## Ti3Co3Ge2Si (P-6, no. 174)
r2SCAN results
density of states within about 0.4 eV of the Fermi level: 0.668 states/eV per atom

## ordered Zr0.5Ti0.5O2 (C2/m, no. 12)
rigid-ion Morse (force field) results
volume: 14 Å³/atom

## W2Ag (Fmmm), (001) surface, 20.8 Å film
PBEsol results
work function: 5.8 eV

## Ti2ZrCN2(11-20) surface (P3m1, no. 156), thickness t = 7.7 Å
LDA results
density of states within about 0.2 eV of the Fermi level: 0.373 states/eV per atom

## HfTi2VO8 (Cmm2, no. 35), Bi on the Ti site (site 2 of 2), 1 in every 4 substituted
HSE06 results
net spin moment of the cell: 1 μB
largest spin moment on one atom: 0.968 μB

## Sr3CaHg2Sn2 (P-4m2)
BLYP results
volume: 34 Å³/atom

## CoAuGe2 (Pmn21)
MACE-MPA-0 (machine-learned potential) results
remark: without LO-TO splitting
top optical phonon: 228 cm-1

## δ′-Ti2N(001) surface, thickness t = 4.4 Å
PBE results
surface energy: 1.7 J/m2

## ordered Cd0.5Hg0.5Se0.5Te0.5 (P3m1, no. 156)
PBE results
remark: doubtful
shear modulus (Hill average): 12.16 GPa
Young's modulus (Hill average): 32.99 GPa
elastic constant C11: 55.23 GPa
elastic constant C12: 34.26 GPa
elastic constant C13: 24.91 GPa
elastic constant C33: 65.49 GPa

## Ir4Pd (C2/m, no. 12)
PBE results
volume: 15 Å³/atom

## Ti3MoSe4Te4 (P3m1, no. 156), Bi on the Te site (site 1 of 4), doped with 6.25% bismuth
LDA results
density of states within about 0.4 eV of the Fermi level: 0.598 states/eV per atom

## CoCuAl(110) surface (F-43m, no. 216), thickness t = 7.7 Å
PBEsol results
mean distance to the nearest neighbour: 2.350 Å
distance between the film's outermost nuclei: 5.711 Å
shortest distance between two atoms: 2.311 Å